First-principles data

Compound; Symmetry; Theory; States at the Fermi level per eV per atom of its element (Sc 3d); States at the Fermi level per eV per atom of its element (Zr 4d); States at the Fermi level per eV per atom of its element (Co 3d); States at the Fermi level per eV per atom of its element (Ge 4s); States at the Fermi level per eV per atom of its element (Ge 4p)
ScZrCoGe₂; C2/m, monoclinic; r²SCAN; 0.35; 0.62; 0.64; 0.009; 0.13